First-principles data

GGA-PBE run on orthorhombic tridymite (SiO2) (space group C2221), -2.4% biaxial strain in the (001) plane finished: lowest optical phonon at the zone centre (negative if imaginary) = 40.84 cm⁻¹, mean electronic relative permittivity = 2.243, long-wavelength refractive index (mean over directions) = 1.498; vs experiment: unstrained SiO2 (amorphous): electronic permittivity = 2.25, refractive index = 1.458 (visible)
PET-OMAD-S (machine-learned potential) run on Ga4Se3Te3 (space group Pm) finished: formation energy = -0.34 eV/atom
r²SCAN run on alpha-magnesium antimonide, +1% biaxial strain in the (11-20) plane finished: lattice constant a = 4.593 Å, lattice constant c = 7.316 Å, density = 3.965 g/cm³, mean distance to the nearest neighbour = 2.883 Å, shortest distance from Sb to its first shell of neighbours = 2.826 Å, longest distance from Sb to its first shell of neighbours = 3.156 Å; vs experiment: unstrained Mg3Sb2 (α, P-3m1): a = 4.568, c = 7.229 Å, density = 4.088 g/cm³
r²SCAN run on Ti₂PbCaO₆ (space group P4/mmm) finished: calculated smallest direct gap = 2.429 eV
PBE0@PBE run on cadmium sulfide, nanosheet finished: calculated smallest direct gap = 3.924 eV
HSE06@PBE run on GeC (space group P3m1), -3% biaxial strain in the (0001) plane finished: calculated band gap = 2.55 eV
GFN1-xTB (tight binding) run on Nb₆W (space group Fmmm), -2.4% uniaxial strain along [100] finished: energy relative to the unstrained cell = 3.512 meV/atom, uniaxial stress, positive in tension = -2.727 GPa
GGA-PBEsol run on OsNbLi₂S₆ (space group R-3), at 4 GPa finished: lattice constant a = 5.983 Å, lattice constant c = 15.66 Å, density = 5.020 g/cm³, mean distance to the nearest neighbour = 2.338 Å, shortest distance from Nb to its first shell of neighbours = 2.399 Å, longest distance from Nb to its first shell of neighbours = 2.399 Å